Computed values

formula	case	method	remark	result
film of crystalline Ti3AlN4 on a-Al2O3	-	r2SCAN meta-GGA	a learned potential made the glass	work function of the parted electrode 2.613 eV; unrelaxed work of separation 1.729 J/m²
LaSF (001) (P4/nmm)/GaSb (100) (F-43m) interface	-	r²SCAN+rVV10	-	work of separation 0.34 J/m²; shortest distance across 2.58 Å; interface dipole 0.39 eV
film of Ta3Sc on a-ZrO2	-	r2SCAN meta-GGA	a learned potential made the glass; this method failed a lab check: effective work function on HfO₂	effective work function 3.744 eV
Sb in place of Si at the interface of NiSi2(111) on Si(111), type B	1.95×10¹⁴ per cm²	HSE06 hybrid DFT	a nearly equal site gives another shift; a lone dopant may differ; an idealized interface; the same calculation in r2SCAN failed its lab check	energy relative to the main interface site (in place of Si, in the interior of Si) 0.77 eV; energy relative to the main interface site (in place of Si, in the third atomic layer of Si) 0.38 eV; energy relative to the main interface site (in place of Si, in the first atomic layer of Si) 0.13 eV; energy relative to the main interface site (in place of Si, in the first atomic layer of NiSi2) 0.00 eV; energy relative to the main interface site (in place of Si, in the interior of NiSi2) 1.42 eV
NiAs2/4H-SiC (000-1)	-	r²SCAN with HSE06 band edges	this method failed its lab check	electron barrier 1.32 eV; hole barrier 1.81 eV
RhRu on amorphous HfO2	-	r2SCAN meta-GGA	a learned potential made the glass	work function of the parted electrode 4.557 eV; unrelaxed work of separation 1.872 J/m²
Nb5Si3/c-BN (110)	-	r2SCAN meta-GGA	-	interface energy 4.04 J/m²
α-In2Se3 monolayer (tetrahedral In down)/TaC (100)	-	r²SCAN+rVV10	-	unrelaxed work of separation 0.519 J/m²; spacing 3.107 Å; work function of the contact 3.597 eV; change of vacuum level on adding the sheet 1.726 eV
2D heterostructure ZrSSe/WTeS	-	r²SCAN+rVV10	-	binding energy 15.70 meV/Å²; spacing 3.364 Å; interface dipole 0.043 eV
Cu6Sn5 (001) (C2/c)/LaMg (100) (Pm-3m) interface	-	r²SCAN+rVV10	-	work of separation 2.40 J/m²; shortest distance across 2.78 Å; contact potential 1.98 eV
La10Si8O3 (10-10) (P6/mmm) deposited on NaBiO3 (0001) (R-3)	-	r²SCAN+rVV10 with HSE06 band edges	this method failed a lab check: a barrier's change between two metals on one substrate	electron barrier -0.48 eV; hole barrier 3.11 eV
crystalline MoWN2 on amorphous HfO2	-	r2SCAN meta-GGA	a learned potential made the glass	work function of the parted electrode 4.782 eV; unrelaxed work of separation 2.670 J/m²
PrOI (001) (P4/nmm)/ZnSe (110) (F-43m) interface	-	r²SCAN+rVV10	-	work of separation 0.16 J/m²; shortest distance across 3.74 Å; interface dipole -0.10 eV
film of crystalline Zr3WC4 on a-Al2O3	-	r2SCAN meta-GGA	a learned potential made the glass; this method failed its lab check	effective work function 3.789 eV
Pnma TiSi(110) on I-42d AgGaTe2(110)	-	r²SCAN+rVV10 with HSE06 band edges	this method failed a lab check: a barrier's change between two metals on one substrate	electron barrier 0.48 eV; hole barrier 0.58 eV
2D heterostructure HfSeS/PtSSe	-	r²SCAN+rVV10 with HSE06 band edges	this method failed a lab check: barrier for holes	hole barrier from the lower sheet into the upper 0.096 eV
Zr on InAlP2(001)	-	r²SCAN with HSE06 band edges	this method failed a lab check: a barrier's change between two contacts on one III–V crystal; this method failed a lab check: a barrier's change between two nitrides or other such compounds on Si or Ge	electron barrier 1.02 eV; hole barrier 1.21 eV
Sb_Si at the CoSi2(110)/Si(110) interface	1.59×10¹⁴ per cm²	r2SCAN meta-GGA	the contact is strongly strained; an idealized interface; this method failed its lab check	energy relative to the main interface site (in place of Si, in the interior of Si) 0.64 eV; energy relative to the main interface site (in place of Si, in the fifth atomic layer of Si) 0.56 eV; energy relative to the main interface site (in place of Si, in the third atomic layer of Si) 0.37 eV; energy relative to the main interface site (in place of Si, in the second atomic layer of Si) 0.24 eV; energy relative to the main interface site (in place of Si, in the first atomic layer of Si) 0.00 eV; energy relative to the main interface site (in place of Si, in the interior of CoSi2) 0.97 eV
Cu (001)/MoB (112)	-	r²SCAN+rVV10	-	work of separation 3.70 J/m²; work of adhesion (at most twice the metal's surface energy) 3.70 J/m²; contact angle 34 degrees; spacing 1.59 Å
TiGe2 on AlSb(110)	-	r²SCAN with HSE06 band edges	this method failed a lab check: a barrier's change between two contacts on one III–V crystal; this method failed a lab check: a barrier's change between two nitrides or other such compounds on Si or Ge	electron barrier 0.83 eV; hole barrier 0.74 eV
Ga (010)/SrHfO3 (001)	-	r²SCAN+rVV10 with HSE06 band edges	-	electron barrier 1.96 eV
Pm-3m ZrRu(111) on P21 Te2O5(100)	-	r²SCAN+rVV10	this method failed a lab check: work of separation	work of separation 6.48 J/m²
W/BAs (110)	-	r2SCAN meta-GGA	-	interface energy 2.10 J/m²
TiNiSn (110) (F-43m) on a BaBiO3 (10-1) (C2/m) substrate	-	r²SCAN+rVV10 with HSE06 band edges	-	valence offset (film less substrate) 0.15 eV; conduction offset (film less substrate) 0.16 eV
film of FeZn on a-ZrO2	-	r2SCAN meta-GGA	a learned potential made the glass; this method failed a lab check: effective work function on HfO₂	effective work function 3.837 eV
BAs (110) (F-43m) on a MgS (100) (Fm-3m) substrate	-	r²SCAN+rVV10 with HSE06 band edges	-	valence offset (film less substrate) 1.38 eV; conduction offset (film less substrate) -0.70 eV
phosphorene monolayer/Mo (111)	-	r²SCAN+rVV10 with HSE06 band edges	the sheet didn't stay whole; this method failed a lab check: a barrier's change between two contacts, against spectra	electron barrier 0.802 eV; hole barrier 0.715 eV
Cu (111)/CeO2 (111)	-	r²SCAN+rVV10	this method failed a lab check: a work of adhesion's change between two substrates	work of separation 1.21 J/m²; work of adhesion (at most twice the metal's surface energy) 1.21 J/m²; contact angle 110 degrees
C2/m Y2Si2O7(010) on R-3m AgInO2(01-12)	-	r²SCAN+rVV10 with HSE06 band edges	-	valence offset (film less substrate) -0.92 eV; conduction offset (film less substrate) 4.08 eV
Ir (111)/rutile-type GeO2 (101)	-	r²SCAN+rVV10	-	spacing 1.82 Å
I-43d Y2C3(100) on I4/mmm K2HgO2(001)	-	r²SCAN+rVV10 with HSE06 band edges	this method failed a lab check: a barrier's change between two metals on one substrate	electron barrier 0.64 eV; hole barrier 2.65 eV
LaMg (100) (Pm-3m)/As2Te3 (100) (C2/m) interface	-	r²SCAN+rVV10	-	shortest distance across 2.65 Å; interface dipole -1.86 eV